formula	space group	method	minimum optical phonon frequency ω$_{min}$ at the Γ point (imaginary modes negative) [1/cm]
ordered Hf$_{0.5}$Zr$_{0.5}$CuSi$_2$	No. 99	PET-OMat-S (machine-learned potential)	113.3
PbZnSeTe	R3m	PET-OMat-S (machine-learned potential)	22.83
AgCo$_3$	No. 221	GGA-PBE	84.47
AgGaSeTe	P4/mmm	GGA-PBE	-69.32